Calculated properties

- a-SiO2 terminated by OH at an areal density of 4.1 nm⁻², band of the symmetric C-H stretch of CH3 bonded to N (2 modes per cell) at the reacting site before the step (O)2Hf(NEtMe)2* + H2O → (O)2Hf(NEtMe)(OH)* + HNEtMe (earlier: Hf(NEtMe)4 binds at O-H and loses NEtMe as HNEtMe, then the grafted group loses NEtMe as HNEtMe to another O-H), in-plane cell area of 1.5 nm²: PBEsol (remark: not checked against measurements; one small patch, and a learned potential made the glass; rough, from few k-points) infrared intensity (per cell, summed over both in-plane directions) 89 km/mol